First-principles data

crystal, functional, volumetric heat capacity at 298 K in the harmonic approximation (r2SCAN) [MJ/(m³·K)]
LiGaGe-type lithium zinc antimonide, DFT-r2SCAN, 1.94